{"compound": "hexagonal intermetallic WVRu₆", "space_group": "P6̄m2", "method": "GAM", "volume [Å³ per atom]": 13.9}